According to a mean-field microkinetic model on RPBE//rev-vdW-DF2 (worse than guessing on published processes), thermal ALD NiSi grown on (010) NiSi terminated by both Ni and Si (b < a < c) with Ni(Me-amd)2 and SiH3CH3 dosed in that order (doses: 10 Pa for 2 s then 100 Pa for 10 s, with 5 s purges, Me-amd: N,N'-dimethylacetamidinate) (remark: this model missed its lab check; may include a sideways shift of the top layer, which this method favours; growth from the precursor alone may be false; the precursor already loosens a ligand as it lands; the model has no sink for the precursor's carbon, so any that stays limits growth; saturation is unsure, as dense layers rebuild the surface; no growth of NiSi, with solid Si3N4 favoured; that may be false, as this functional puts deposition too far uphill; not yet steady) has a net number of Ni atoms deposited per unit area per cycle at 200 °C of 0.081 atoms/nm² and a net number of Si atoms deposited per unit area per cycle at 200 °C of 0.14 atoms/nm².

At the HSE06 hybrid DFT level, aluminum-site carbon in aluminum nitride (AlN) (total magnetic moment 0 μB for q = -1 and 1 μB for q = -2, metastable configuration at q = -1) (remark: it has rearranged away from the named sites; one charge is never the lowest (negative U); one vibration describes it poorly; such values missed their lab check) shows a Huang–Rhys factor for lattice relaxation after the charge-state change -2 → -1, evaluated in charge state -1 of 23, an effective phonon energy at charge -1, -1/-2 configuration coordinate of 70 meV, an effective phonon energy at charge -2, -1/-2 configuration coordinate of 41 meV and a FWHM at 0 K of the luminescence from hole capture by a centre of charge -2 of 0.39 eV.

At the r2SCAN meta-GGA level, a monolayer of TaOF2 isostructural with NbOI2 (with no polar displacement, on the polar form's lattice) (remark: not checked against measurements; it has no polar well) shows a total energy with respect to the polar structure of 0.0 meV per 8-atom cell.

At the PBEsol ΔSCF on r²SCAN+rVV10 geometries level, an F atom (in F4P; bonded to P; F-P 1.59 Å; one of 2 alike) of reacted PF5 (split into F4HOP (with OH from the slab, with no bond to the surface) and F (on Al)) on α-Al2O3 (0001) (hydroxylated, bridging OH: 15.3 nm⁻²) (surface coverage 0.73 nm⁻²) (remark: not checked against measurements; other products may be lower) shows a F 1s chemical shift referenced to gas-phase PF5, mean of 5 F bonded to P of -3.31 eV.

According to G0W0@ωB97X-D3(BJ)//ωB97X-D3(BJ), gaseous Au(PH3) (name: (phosphine)gold) (remark: not checked against measurements) has an E_B of occupied level 1 (numbered from the HOMO, degenerate levels grouped) of 6.5 eV, an E_B of occupied level 2 (numbered from the HOMO, degenerate levels grouped) of 9.5 eV, an E_B of occupied level 3 (numbered from the HOMO, degenerate levels grouped) of 9.9 eV, an E_B of occupied level 4 (numbered from the HOMO, degenerate levels grouped) of 10.5 eV, an E_B of occupied level 5 (numbered from the HOMO, degenerate levels grouped) of 10.8 eV and an E_B of occupied level 6 (numbered from the HOMO, degenerate levels grouped) of 13.3 eV.

According to r²SCAN on r²SCAN+rVV10 geometries, a Cl atom (bonded to Hf, and to 2 La of the surface) of intact adsorbed HfCl4 on adsorbate-free hexagonal La2O3(0001) (surface coverage 0.83 nm⁻²) has a Q_Bader of Cl (ground state) of -0.73 e.

At the RPBE//rev-vdW-DF2 level, the surface step Si3H8* → SiH3SiH2* + SiH3* on Si-terminated tetragonal MoSi2(112) with a preadsorbed I coverage of 5.6 nm⁻² (A = 1.24 nm²) (remark: the surface itself rearranges; the layer rearranges into a higher form than its reference, and a lower one may exist; the barrier may be far too high, as the path may not begin at the reactant's lowest pose; the search may have missed a lower arrangement of the layer; only an estimate, as no saddle converged) shows a reverse barrier referenced to the products adsorbed separately of 2.52 eV.

According to a mean-field microkinetic model on optB88-vdW//rev-vdW-DF2 (worse than guessing on published processes), thermal ALD of ScSi on Sc/Si-terminated ScSi(010) (axes c < a < b) from Sc(Me-amd)3, then SiH4 (doses: 10 Pa for 2 s then 100 Pa for 10 s, with 5 s purges, Me-amd: N,N'-dimethylacetamidinate) (remark: this model missed its lab check; the model has no silicide that is richer in Si; the model has no sink for the precursor's carbon, so any that stays limits growth; no growth of ScSi, with solid SiC favoured; that may be false, as this functional puts deposition too far uphill) has a net number of Sc atoms deposited per unit area per cycle at 100 °C of 0.00 atoms/nm², a net number of Sc atoms deposited per unit area per cycle at 200 °C of 0.00 atoms/nm² and a net number of Sc atoms deposited per unit area per cycle at 300 °C of 0.00 atoms/nm².

According to HSE06-D3(BJ)//r²SCAN+rVV10 with a ωB97M-V cluster correction, the etch step (*O)SiF3 + HF(g) → *OH + SiF4(g) (HF breaking the last Si-O back bond, with a neighbouring group of the surface as the proton's relay; once the site has reacted with 2 HF) on α-quartz SiO2(10-10) at 7.6 vicinal silanol groups/nm² (in-plane cell area of 1.31 nm²) (remark: not checked against measurements; other bonds change too) has a reaction energy ΔE_r (free reactants → free products) of 0.02 eV and a reaction energy from separated reactants to adsorbed products of -0.31 eV.

According to r²SCAN+rVV10, the reaction HF(g) → F(surface) + 1/2 H2(g) on F adsorbed on clean Ag(100), coverage 24.1 nm⁻² (cell area 1.33 nm²) (remark: this method missed its lab check; a rebuilt layer, which a real surface needn't reach) has a ΔE_r averaged over coverage from 0 to this value of 0.17 eV.

At the RPBE//rev-vdW-DF2 level, the surface reaction CH3CH(CH3)OH_ads → CH3CH(CH3)O_ads + H_ads on Mo(110) with 1.7 × 10¹⁴ cm⁻² of preadsorbed C6H6 (A = 1.75 nm²) (remark: the reactant is unbound in this method, so this means little) shows a barrier height from the adsorbed reactant to the transition state of 0.32 eV.

According to r2SCAN meta-GGA, an O atom (bonded to 4 In; 3.32 Å from the defect) at an O vacancy holding one H (charge -1; as H on metal; the missing O was bonded to 3 In; nearest metals In at 1.7 Å, In at 2.0 Å, In at 2.3 Å, In at 2.9 Å and Zn at 3.4 Å) in amorphous indium-zinc oxide (5:1 In:Zn) (remark: not checked against measurements; a learned potential made the glass; the structure isn't a minimum in HSE06; it may ionize in a larger cell; metals trap two of the electrons, and in HSE06 such forms are almost never as stable as charge +1; without the cell's charged background, about 0.2 eV higher per unit of positive charge; with the core hole its sign may differ) has an initial-state chemical shift of the O 1s binding energy from its mean in the defect-free film of 0.06 eV and a defect-induced initial-state shift in the O 1s binding energy of the same atom of -0.19 eV.

According to RPBE on rescaled rev-vdW-DF2 geometries, atomic B on the Al-terminated Al3Ti(110) surface (1.4 B atoms/nm², most stable site) (remark: the same calculation in rev-vdW-DF2 missed its lab check on pure metals) has an adsorption energy of B relative to gas-phase BH3 − 3/2 H2 (negative = exothermic) of 0.51 eV.

According to r2SCAN meta-GGA, titanium-site lanthanum in rhombohedral TiBaO3 (R3m) has a d_min(La–O), q = +1 of 2.24 Å and a La displacement from the ideal lattice site, charge state +1 of 0.23 Å.

According to r²SCAN on r²SCAN+rVV10 geometries, the reaction P=O + HCl → P(Cl)-OH of one molecule with one P=O bond in Si32P4O74 model of phosphosilicate glass with one phosphorus atom per eight silicon atoms (one reacting P=O bond (1.45 Å, chosen for a low TS), attacked P center bonded to 4 O in all, the bond's O to 1 P) (remark: the same calculation in r2SCAN+rVV10 missed its lab check on reaction energies; the glass is a bond-switching model) has a ΔE_rxn (vs. free molecule + empty glass, negative = favourable) of 0.97 eV.

At the DFT (PBEsol) level, Ni (Fm-3m) (sheared along [1-10] on (111), cell otherwise free to relax) shows a shear force per unit deformed area at 15.8% shear strain of 7.02 GPa and a shear force per unit deformed area at 17.5% shear strain of 6.55 GPa.